Computed values

hybrid DFT (HSE06) predicts that CaHf2O5 (calcium hafnium oxide) (P2_1/c) has a net magnetic moment μ of 0.0 μB/atom.
DFT (PBEsol) predicts that Mg4Ti2O3N3 (P-3m1) has a net magnetic moment μ of 0.0 μB/atom.